With DFT-LDA, we obtain for β-Mg$_2$Si (under biaxial strain of -2.25% in the (001) plane, other dimensions fixed) an E$_{strain}$ of 11.06 meV/atom and an average of the two in-plane principal stresses (tension taken as positive) of -3.766 GPa.
With GGA-PBEsol, we obtain for B$_2$NAs (space group P$\bar{4}$m2, #115) (+1.5% uniaxial deformation along [110]) an E$_{strain}$ of 2.116 meV/atom and a uniaxial tensile stress (negative in compression) of 4.988 GPa.
Calculations on AlB2-type TiB$_2$ (under biaxial strain of +2% in the (0001) plane) with PET-OMat-S (machine-learned potential) yield an E$_{strain}$ of 13.90 meV/atom and an average of the two in-plane principal stresses (tension taken as positive) of 12.51 GPa.
Calculations on CsAu (space group Pm-3m) (+2.4% biaxial strain in the (110) plane) with SevenNet-0+D3(BJ) (machine-learned potential) yield an E$_{strain}$ of 3.395 meV/atom and an average of the two in-plane principal stresses (tension taken as positive) of 0.550 GPa.
Calculations on BaCu$_2$Se$_2$ (space group I4/mmm, #139) (under biaxial strain of -1.5% in the (001) plane) with r2SCAN meta-GGA yield an E$_{strain}$ of 3.401 meV/atom and an average of the two in-plane principal stresses (tension taken as positive) of -1.598 GPa.
Calculations on YGaN$_2$ (space group P$\bar{4}$m2, #115) (under biaxial strain of +1.5% in the (110) plane) with PET-MAD-S 1.6 (machine-learned potential) yield an E$_{strain}$ of 2.786 meV/atom and an average of the two in-plane principal stresses (tension taken as positive) of 1.943 GPa.
With PET-OMat-S (machine-learned potential), we obtain for zincblende ZnS (space group F$\bar{4}$3m, #216) (under biaxial strain of -1.5% in the (001) plane) an E$_{strain}$ of 2.677 meV/atom and an average of the two in-plane principal stresses (tension taken as positive) of -1.423 GPa.
With PET-OMAD-S (machine-learned potential), we obtain for ZnSiN$_2$ (space group R3m, #160) (under biaxial strain of +1.5% in the (11$\bar{2}$0) plane) an E$_{strain}$ of 5.526 meV/atom and an average of the two in-plane principal stresses (tension taken as positive) of 5.383 GPa.
Calculations on C (space group R-3m) (-1.2% biaxial strain in the (0001) plane) with rev-vdW-DF2 yield an E$_{strain}$ of 10.83 meV/atom and an average of the two in-plane principal stresses (tension taken as positive) of -15.61 GPa.
With PET-MAD-S 1.6 (machine-learned potential), we obtain for MgGeN$_2$ (space group P3m1, #156) (under biaxial strain of +0.8% in the (0001) plane) an E$_{strain}$ of 1.574 meV/atom and an average of the two in-plane principal stresses (tension taken as positive) of 2.582 GPa.
Calculations on rocksalt TaC (space group Fm$\bar{3}$m, #225) (under biaxial strain of +1.6% in the (001) plane) with PET-OMAD-S (machine-learned potential) yield an E$_{strain}$ of 12.15 meV/atom and an average of the two in-plane principal stresses (tension taken as positive) of 10.77 GPa.
Calculations on zincblende AlAs (space group F$\bar{4}$3m, #216) (-3% uniaxial deformation along [111]) with GFN1-xTB (tight binding) yield an E$_{strain}$ of 5.893 meV/atom and a uniaxial tensile stress (negative in compression) of -2.838 GPa.